DFT results

DFT (LDA) gives Ge1 Mg2 O4 Sn1 (space group Cm) (under uniaxial strain of -3% in the [100] direction, other dimensions fixed) a hole effective mass (harmonic mean over directions) of 0.624 mₑ.
DFT-PBEsol gives Ag2 Nb1 O6 Ta1 (space group R-3) a hole effective mass (harmonic mean over directions) of 1.831 mₑ.
DFT-r2SCAN gives zinc-blende CdTe (space group F-43m) (ε_[110] = -2.4%, uniaxial) a hole effective mass (harmonic mean over directions) of 0.213 mₑ, an elastic strain energy of 2.773 meV per atom and a stress along the uniaxial loading direction (positive for tension) of -0.990 GPa. Experiment gives unstrained CdTe (zincblende, F-43m) a hole mass of 0.63 m_e (300 K).
DFT-PBE predicts that Ca1 Mo1 O8 Sr1 W1 (space group I-4) ((001) plane strained biaxially by +3%, remaining dimensions unchanged) (remark: doubtful) has a hole effective mass (harmonic mean over directions) of 2.916 mₑ.
mBJ gives Zr3Hf2O10 (space group C2/m) (remark: doubtful) a hole effective mass (harmonic mean over directions) of 0.766 mₑ.
DFT (LDA) gives Al1 In1 Sb2 (space group P3m1) (-1.5% (0001) biaxial strain) a hole effective mass (harmonic mean over directions) of 0.082 mₑ.
DFT-PBEsol predicts that Li2 Nb1 O6 Ta1 (space group C2) (ε_[010] = +1.2%, uniaxial) has a hole effective mass (harmonic mean over directions) of 1.454 mₑ, an elastic strain energy of 0.683 meV per atom and a stress along the uniaxial loading direction (positive for tension) of 1.955 GPa.
DFT-PBE gives In2B3Al3N8 (space group Pm) a hole effective mass (harmonic mean over directions) of 0.723 mₑ.
DFT-PBEsol predicts that O5 Ta2 (space group Pmm2) (ε_[001] = +0.5%, uniaxial) has a hole effective mass (harmonic mean over directions) of 1.868 mₑ, an elastic strain energy of 0.290 meV per atom and a stress along the uniaxial loading direction (positive for tension) of 1.603 GPa.
PW91 gives Al2 O6 Sr1 Zr1 (space group P4/mmm) a hole effective mass (harmonic mean over directions) of 0.788 mₑ.
DFT-PBE gives Mo2 S4 Se2 W1 (space group P3m1) (ε_[1-100] = +1.5%, uniaxial) a hole effective mass (harmonic mean over directions) of 0.877 mₑ.
DFT-PBE gives 6H-SiC (+0.8% (0001) biaxial strain) a hole effective mass (harmonic mean over directions) of 0.607 mₑ, an elastic strain energy of 1.930 meV per atom and an average in-plane stress (tensile positive) of 4.472 GPa. As measured, unstrained SiC (6H, P63mc) has a hole mass of 1 m_e (single overall value).